Relaxed structures from a DFT study of Ag on Zn's site next to a vacancy of O in ZnO (P63mc)

They can include metastable forms and reference structures, such as a clean host or a free molecule. Learned potentials proposed many of the starting structures, and made any amorphous part.

A periodic cell (AgO149Zn149, charge +1), relaxed in HSEsol:
299
Lattice="16.0773 0 0 -8.0386 13.9233 0 0 0 15.5023" pbc="T T T"
Zn 3.21 1.906 0.016
Zn 6.462 1.914 0.002
Zn 8.044 4.638 -0.001
Zn 4.825 4.662 0.001
Zn -3.191 7.384 0
Zn 6.414 7.413 0.001
Zn 9.612 7.37 0.002
Zn -1.599 10.205 0.031
Zn 7.993 10.19 0.016
Zn 0.048 12.994 0
Zn -4.856 9.836 0.156
Zn -2.908 13.21 0.156
O 6.423 1.846 1.962
O 0.013 1.85 1.955
O 3.227 1.86 1.976
O 9.643 1.854 1.958
O 12.866 1.854 1.953
O -1.61 4.643 1.958
O 1.608 4.642 1.954
O 4.829 4.641 1.964
O 8.042 4.639 1.961
O 11.254 4.644 1.958
O -3.217 7.436 1.96
O -0.005 7.429 1.961
O 3.214 7.426 1.958
O 6.434 7.42 1.964
O 9.651 7.437 1.962
O -4.811 10.196 2.004
O -1.612 10.212 1.986
O 1.603 10.213 1.961
O 4.822 10.209 1.954
O 8.041 10.199 1.976
O -3.198 12.992 2.004
O -0.01 12.991 1.96
O 3.213 12.995 1.958
O 6.442 12.987 1.955
O -6.389 12.971 2.16
Zn 1.612 0.927 2.599
Zn 8.043 0.929 2.587
Zn 11.259 0.929 2.575
Zn 14.478 0.923 2.565
Zn 4.815 0.959 2.642
Zn 0.001 3.707 2.568
Zn 3.213 3.725 2.582
Zn 6.433 3.715 2.585
Zn 9.651 3.71 2.581
Zn 12.863 3.708 2.575
Zn -1.604 6.491 2.584
Zn 1.607 6.496 2.575
Zn 4.82 6.499 2.581
Zn 8.038 6.494 2.585
Zn 11.255 6.493 2.587
Zn -3.182 9.262 2.648
Zn 0.012 9.275 2.593
Zn 3.216 9.283 2.575
Zn 6.419 9.277 2.582
Zn 9.615 9.273 2.642
Zn -1.574 12.048 2.648
Zn 1.615 12.067 2.584
Zn 4.828 12.068 2.568
Zn 8.041 12.063 2.599
Zn -4.797 12.052 2.664
O 8.039 0.926 4.547
O 11.252 0.928 4.538
O 14.468 0.929 4.532
O -0.001 3.716 4.534
O 3.219 3.716 4.545
O 6.433 3.71 4.546
O 9.647 3.712 4.543
O 12.86 3.714 4.538
O -1.61 6.5 4.545
O 1.605 6.5 4.538
O 4.822 6.498 4.543
O 8.042 6.496 4.546
O 11.256 6.497 4.547
O 3.212 9.283 4.538
O 6.429 9.277 4.545
O 1.604 12.067 4.545
O 4.82 12.066 4.534
O 1.613 0.935 4.576
O 4.829 0.921 4.587
O -3.213 9.278 4.591
O -0.002 9.283 4.553
O 9.655 9.28 4.587
O -4.791 12.048 4.618
O -1.603 12.066 4.591
O 8.035 12.058 4.576
Zn -0.007 1.861 5.154
Zn 3.213 1.869 5.178
Zn 6.444 1.862 5.18
Zn 9.651 1.857 5.165
Zn 12.862 1.856 5.152
Zn -1.608 4.638 5.157
Zn 1.605 4.643 5.154
Zn 4.826 4.644 5.162
Zn 8.041 4.639 5.166
Zn 11.256 4.636 5.165
Zn -3.214 7.408 5.186
Zn 0.001 7.422 5.167
Zn 3.213 7.427 5.159
Zn 6.429 7.422 5.162
Zn 9.648 7.411 5.18
Zn -4.819 10.199 5.231
Zn -1.597 10.204 5.201
Zn 1.611 10.211 5.167
Zn 4.819 10.211 5.154
Zn 8.027 10.206 5.178
Zn -6.427 12.992 5.163
Zn -3.204 12.997 5.231
Zn 0.015 13.002 5.186
Zn 3.218 12.996 5.157
Zn 6.423 12.998 5.154
O -0.009 1.863 7.119
O 3.221 1.866 7.14
O 6.439 1.86 7.14
O 9.646 1.857 7.128
O 12.855 1.86 7.116
O -1.613 4.644 7.121
O 1.605 4.646 7.117
O 4.827 4.643 7.125
O 8.041 4.64 7.129
O 11.253 4.641 7.128
O -3.217 7.421 7.147
O -0.003 7.426 7.131
O 3.213 7.427 7.123
O 6.43 7.421 7.125
O 9.647 7.416 7.14
O 1.606 10.212 7.131
O 4.817 10.21 7.117
O 8.033 10.201 7.14
O 0.003 12.999 7.147
O 3.21 12.998 7.121
O 6.42 12.999 7.119
O -4.821 10.211 7.196
O -1.604 10.208 7.159
O -6.423 12.99 7.15
O -3.215 12.993 7.196
Zn 1.601 0.941 7.719
Zn 11.255 0.929 7.742
Zn 14.461 0.933 7.73
Zn -0.002 3.72 7.734
Zn 3.213 3.729 7.74
Zn 6.431 3.72 7.749
Zn 9.648 3.712 7.747
Zn 12.862 3.711 7.742
Zn 1.608 6.498 7.744
Zn 4.819 6.5 7.741
Zn 8.032 6.493 7.749
Zn 3.215 9.281 7.744
Zn 6.415 9.276 7.74
Zn 4.816 12.065 7.734
Zn 8.023 12.066 7.719
Zn 4.828 0.948 7.751
Zn 8.046 0.933 7.76
Zn -1.603 6.491 7.753
Zn 11.253 6.488 7.76
Zn -3.203 9.269 7.767
Zn 0.011 9.276 7.758
Zn 9.631 9.268 7.751
Zn -4.83 12.071 7.797
Zn -1.59 12.063 7.767
Zn 1.615 12.066 7.753
O 4.83 0.947 9.72
O 8.039 0.93 9.725
O 11.252 0.929 9.708
O 14.461 0.933 9.692
O 1.6 0.953 9.69
O -0.003 3.727 9.697
O 3.212 3.73 9.702
O 6.429 3.72 9.713
O 9.647 3.713 9.713
O 12.86 3.714 9.708
O -1.607 6.498 9.718
O 1.606 6.501 9.708
O 4.818 6.5 9.705
O 8.032 6.495 9.713
O 11.253 6.496 9.725
O -3.205 9.272 9.738
O 0.002 9.281 9.723
O 3.211 9.282 9.708
O 6.414 9.277 9.702
O 9.633 9.267 9.72
O -1.594 12.062 9.738
O 1.608 12.065 9.718
O 4.809 12.062 9.697
O 8.013 12.061 9.69
O -4.83 12.071 9.813
Zn -0.02 1.875 10.306
Zn 3.209 1.878 10.305
Zn 6.442 1.874 10.336
Zn 9.653 1.859 10.333
Zn 12.859 1.858 10.327
Zn -1.61 4.638 10.328
Zn 1.602 4.647 10.327
Zn 4.819 4.649 10.325
Zn 8.04 4.64 10.327
Zn 11.255 4.634 10.333
Zn -3.212 7.407 10.342
Zn 0.003 7.422 10.333
Zn 3.213 7.427 10.326
Zn 6.422 7.425 10.325
Zn 9.637 7.407 10.336
Zn -4.83 10.155 10.292
Zn -1.595 10.203 10.344
Zn 1.612 10.209 10.333
Zn 4.815 10.212 10.327
Zn 8.016 10.204 10.305
Zn -6.501 13.035 10.262
Zn -3.172 13.029 10.292
Zn 0.018 13.001 10.342
Zn 3.217 12.998 10.328
Zn 6.405 13.003 10.306
O -0.023 1.87 12.263
O 3.224 1.87 12.264
O 6.434 1.86 12.304
O 9.646 1.856 12.3
O 12.857 1.859 12.291
O -1.613 4.643 12.292
O 1.602 4.643 12.292
O 4.821 4.646 12.289
O 8.042 4.639 12.292
O 11.254 4.641 12.3
O -3.22 7.429 12.312
O -0.003 7.43 12.299
O 3.21 7.429 12.291
O 6.426 7.425 12.289
O 9.645 7.421 12.304
O -4.834 10.204 12.313
O -1.616 10.215 12.315
O 1.602 10.211 12.299
O 4.819 10.214 12.292
O 8.031 10.195 12.264
O -6.48 13.023 12.266
O -3.215 13.007 12.313
O -0.005 12.997 12.312
O 3.211 12.998 12.292
O 6.407 13.007 12.263
Zn -4.861 12.088 12.434
Zn 8.043 0.935 12.917
Zn 11.257 0.928 12.912
Zn 14.467 0.929 12.908
Zn 1.595 0.978 12.885
Zn 4.814 0.963 12.898
Zn -0.005 3.713 12.914
Zn 3.212 3.722 12.911
Zn 6.427 3.727 12.903
Zn 9.647 3.712 12.912
Zn 12.863 3.71 12.912
Zn -1.602 6.491 12.908
Zn 1.607 6.497 12.911
Zn 4.816 6.501 12.908
Zn 8.024 6.493 12.903
Zn 11.25 6.49 12.917
Zn -3.21 9.276 12.911
Zn 0.005 9.279 12.919
Zn 3.215 9.282 12.911
Zn 6.42 9.28 12.911
Zn 9.611 9.273 12.898
Zn -1.6 12.065 12.911
Zn 1.616 12.065 12.908
Zn 4.82 12.07 12.914
Zn 7.989 12.053 12.885
O 1.649 1.072 14.801
O 7.934 11.959 14.801
O 8.029 0.924 14.889
O 11.254 0.929 14.878
O 14.479 0.922 14.873
O 4.829 0.959 14.873
O -0.005 3.72 14.876
O 3.231 3.748 14.873
O 6.432 3.733 14.871
O 9.647 3.712 14.879
O 12.861 3.712 14.878
O -1.599 6.496 14.876
O 1.604 6.503 14.876
O 4.813 6.503 14.871
O 8.021 6.486 14.871
O 11.253 6.508 14.889
O -3.222 9.296 14.89
O -0.014 9.29 14.887
O 3.208 9.282 14.876
O 6.408 9.251 14.873
O 9.622 9.262 14.873
O -1.623 12.066 14.89
O 1.613 12.06 14.876
O 4.815 12.067 14.876
Zn 0.019 1.845 15.488
Zn 12.873 1.85 15.49
Zn 9.655 1.857 15.497
Zn -1.605 4.632 15.496
Zn 1.604 4.643 15.488
Zn 11.258 4.633 15.497
Zn 0.007 7.426 15.5
Zn 3.211 7.428 15.495
Zn 1.611 10.204 15.5
Zn 4.82 10.212 15.488
Ag -6.232 12.88 15.454
Zn 3.225 12.997 15.496
Zn 6.45 12.984 15.488

A periodic cell (AgO149Zn149, charge -1), relaxed in HSEsol:
299
Lattice="16.0773 0 0 -8.0386 13.9233 0 0 0 15.5023" pbc="T T T"
Zn 9.645 1.857 -0.001
Zn -4.826 10.212 -0.001
Zn 6.43 12.995 -0.001
O -1.614 4.642 1.948
O 1.604 10.215 1.948
O 3.217 1.849 1.957
O -0.004 1.85 1.961
O 6.432 1.855 1.964
O 9.645 1.857 1.967
O 12.859 1.856 1.965
O 1.606 4.626 1.953
O 4.827 4.639 1.957
O 8.04 4.641 1.964
O 11.251 4.642 1.965
O -3.224 7.429 1.956
O -0.02 7.437 1.968
O 3.228 7.435 1.953
O 6.437 7.428 1.957
O 9.646 7.427 1.964
O -4.826 10.212 1.967
O -1.615 10.216 1.956
O 4.826 10.216 1.961
O 8.039 10.212 1.963
O -6.432 12.993 1.963
O -3.217 12.994 1.964
O -0.003 12.997 1.965
O 3.214 12.997 1.964
O 6.431 12.995 1.966
Zn 1.608 6.497 2.52
Zn 1.607 0.93 2.575
Zn 4.822 0.928 2.579
Zn 8.038 0.928 2.583
Zn 11.253 0.928 2.583
Zn 14.468 0.929 2.58
Zn -0.003 3.716 2.562
Zn 3.212 3.713 2.562
Zn 6.429 3.713 2.576
Zn 9.646 3.714 2.583
Zn 12.864 3.715 2.575
Zn -1.615 6.497 2.569
Zn 4.821 6.5 2.562
Zn 8.038 6.498 2.579
Zn 11.254 6.499 2.581
Zn -3.215 9.282 2.578
Zn -0.003 9.288 2.569
Zn 3.212 9.283 2.562
Zn 6.429 9.282 2.575
Zn 9.645 9.282 2.583
Zn -4.825 12.068 2.583
Zn -1.61 12.066 2.581
Zn 1.606 12.064 2.575
Zn 4.821 12.068 2.58
Zn 8.038 12.067 2.582
O 1.607 0.926 4.543
O 4.824 0.926 4.546
O 8.038 0.927 4.55
O 11.253 0.928 4.55
O 14.467 0.927 4.547
O -0.006 3.711 4.533
O 3.218 3.709 4.533
O 6.434 3.711 4.543
O 9.647 3.713 4.55
O 12.86 3.713 4.543
O -1.616 6.496 4.535
O 1.608 6.497 4.504
O 4.827 6.497 4.533
O 8.041 6.498 4.546
O 11.254 6.499 4.549
O -3.216 9.282 4.546
O -0.003 9.289 4.535
O 3.213 9.288 4.533
O 6.432 9.283 4.543
O 9.646 9.283 4.55
O -4.824 12.067 4.55
O -1.609 12.066 4.549
O 1.607 12.068 4.543
O 4.822 12.069 4.547
O 8.038 12.067 4.549
Zn 1.606 4.647 5.134
Zn 0.004 7.423 5.129
Zn 3.209 7.423 5.134
Zn 0 1.86 5.158
Zn 3.214 1.858 5.159
Zn 6.429 1.857 5.166
Zn 9.646 1.857 5.168
Zn 12.862 1.859 5.166
Zn -1.607 4.644 5.16
Zn 4.821 4.642 5.15
Zn 8.037 4.642 5.166
Zn 11.256 4.642 5.166
Zn -3.212 7.425 5.169
Zn 6.428 7.425 5.159
Zn 9.646 7.425 5.168
Zn -4.822 10.21 5.167
Zn -1.606 10.207 5.169
Zn 1.605 10.208 5.16
Zn 4.82 10.208 5.158
Zn 8.036 10.21 5.168
Zn -6.432 12.997 5.168
Zn -3.215 12.995 5.168
Zn 0 12.993 5.166
Zn 3.213 12.994 5.166
Zn 6.43 12.996 5.167
O 0 1.856 7.122
O 3.215 1.854 7.123
O 6.43 1.856 7.131
O 9.646 1.856 7.134
O 12.861 1.859 7.132
O -1.609 4.648 7.124
O 1.607 4.642 7.099
O 4.825 4.64 7.114
O 8.039 4.642 7.131
O 11.255 4.642 7.132
O -3.21 7.424 7.134
O 0 7.426 7.09
O 3.214 7.425 7.099
O 6.432 7.426 7.123
O 9.649 7.425 7.134
O -4.822 10.21 7.134
O -1.604 10.206 7.134
O 1.601 10.207 7.124
O 4.823 10.21 7.122
O 8.038 10.21 7.133
O -6.431 12.995 7.133
O -3.214 12.993 7.134
O 0 12.994 7.132
O 3.213 12.994 7.132
O 6.43 12.995 7.132
Zn 0.004 3.719 7.737
Zn 3.21 3.719 7.735
Zn 6.426 3.716 7.748
Zn 1.601 6.501 7.731
Zn 4.815 6.498 7.735
Zn 3.212 9.275 7.737
Zn 1.607 0.933 7.751
Zn 4.82 0.93 7.753
Zn 8.037 0.927 7.751
Zn 11.255 0.927 7.753
Zn 14.472 0.931 7.751
Zn 9.647 3.714 7.751
Zn 12.869 3.718 7.752
Zn -1.588 6.505 7.757
Zn 8.036 6.499 7.753
Zn 11.26 6.499 7.754
Zn -3.212 9.28 7.754
Zn 0.003 9.26 7.757
Zn 6.426 9.28 7.751
Zn 9.646 9.282 7.753
Zn -4.823 12.067 7.753
Zn -1.606 12.06 7.754
Zn 1.606 12.058 7.752
Zn 4.821 12.063 7.751
Zn 8.037 12.067 7.753
O 1.608 0.931 9.715
O 4.821 0.926 9.717
O 8.038 0.926 9.716
O 11.255 0.927 9.718
O 14.469 0.929 9.714
O -0.006 3.713 9.693
O 3.217 3.714 9.691
O 6.431 3.712 9.712
O 9.648 3.714 9.716
O 12.869 3.72 9.716
O -1.578 6.515 9.718
O 1.592 6.506 9.676
O 4.823 6.495 9.691
O 8.04 6.5 9.717
O 11.264 6.501 9.719
O -0.001 9.247 9.718
O -3.215 9.282 9.718
O 3.212 9.286 9.693
O 6.428 9.28 9.715
O 9.646 9.282 9.718
O -4.824 12.067 9.718
O -1.606 12.056 9.719
O 1.605 12.057 9.716
O 4.822 12.066 9.714
O 8.039 12.067 9.718
Zn 0.001 1.871 10.336
Zn 3.214 1.872 10.339
Zn 6.428 1.858 10.335
Zn 9.646 1.856 10.335
Zn 12.865 1.862 10.336
Zn 4.814 4.646 10.33
Zn 8.036 4.642 10.335
Zn 11.259 4.642 10.335
Zn -1.593 4.655 10.339
Zn 1.606 4.658 10.338
Zn -3.195 7.423 10.338
Zn 3.199 7.418 10.338
Zn 6.417 7.419 10.339
Zn 9.65 7.424 10.338
Zn -4.821 10.209 10.337
Zn -1.595 10.194 10.338
Zn 1.603 10.19 10.339
Zn 4.811 10.202 10.336
Zn 8.033 10.208 10.337
Zn -6.431 13.001 10.337
Zn -3.212 12.992 10.337
Zn 0.001 12.99 10.335
Zn 3.212 12.989 10.336
Zn 6.428 12.996 10.335
Zn 0.014 7.417 10.476
O -0.013 1.848 12.298
O 3.226 1.852 12.3
O 6.434 1.854 12.299
O 9.645 1.857 12.3
O 12.857 1.864 12.301
O 1.596 4.572 12.259
O 4.831 4.636 12.291
O 8.042 4.639 12.299
O 11.252 4.641 12.298
O -1.616 4.67 12.3
O -3.173 7.413 12.304
O 6.44 7.419 12.3
O 9.665 7.421 12.302
O 3.269 7.47 12.259
O -4.813 10.204 12.302
O -1.576 10.179 12.304
O 1.578 10.203 12.3
O 4.823 10.225 12.298
O 8.04 10.208 12.302
O -6.428 12.995 12.302
O -3.203 12.981 12.302
O -0.002 12.996 12.298
O 3.206 12.995 12.301
O 6.429 12.996 12.299
Ag 1.083 6.8 12.727
Zn 1.607 0.943 12.909
Zn 4.825 0.923 12.914
Zn 8.038 0.926 12.919
Zn 11.253 0.928 12.917
Zn 14.464 0.931 12.918
Zn 0.004 3.731 12.906
Zn 3.192 3.746 12.906
Zn 6.426 3.715 12.915
Zn 9.648 3.714 12.919
Zn 12.872 3.73 12.916
Zn 4.783 6.501 12.906
Zn 8.044 6.499 12.914
Zn 11.286 6.498 12.915
Zn -1.472 6.571 12.868
Zn 0.004 9.127 12.868
Zn -3.199 9.273 12.915
Zn 3.201 9.269 12.906
Zn 6.418 9.275 12.909
Zn 9.649 9.279 12.916
Zn -1.593 12.038 12.915
Zn 1.598 12.049 12.916
Zn -4.82 12.065 12.916
Zn 4.818 12.07 12.918
Zn 8.037 12.067 12.915
O 1.606 0.925 14.878
O 4.825 0.924 14.882
O 8.039 0.928 14.885
O 11.252 0.929 14.884
O 14.464 0.925 14.885
O -0.01 3.703 14.879
O 3.221 3.704 14.878
O 6.434 3.711 14.883
O 9.646 3.712 14.885
O 12.857 3.712 14.883
O -1.622 6.504 14.858
O 4.833 6.497 14.878
O 8.043 6.497 14.882
O 11.25 6.498 14.881
O -3.224 9.287 14.881
O -0.013 9.291 14.858
O 3.219 9.296 14.879
O 6.432 9.285 14.878
O 9.645 9.284 14.883
O -4.825 12.067 14.883
O -1.61 12.069 14.881
O 1.605 12.071 14.883
O 4.823 12.072 14.885
O 8.038 12.067 14.882
O 1.597 6.504 14.983
Zn -0.002 1.858 15.493
Zn 3.214 1.858 15.489
Zn 6.428 1.857 15.498
Zn 12.861 1.859 15.499
Zn 4.817 4.645 15.488
Zn 8.037 4.643 15.498
Zn 11.254 4.644 15.499
Zn -1.605 4.655 15.475
Zn 1.606 4.655 15.459
Zn -3.213 7.426 15.487
Zn -0.005 7.429 15.49
Zn 3.202 7.42 15.459
Zn 6.429 7.426 15.489
Zn 9.647 7.426 15.498
Zn -1.607 10.208 15.487
Zn 1.597 10.2 15.475
Zn 4.821 10.21 15.493
Zn 8.036 10.21 15.497
Zn -6.432 12.997 15.497
Zn -3.216 12.993 15.498
Zn -0.002 12.993 15.499
Zn 3.212 12.994 15.498
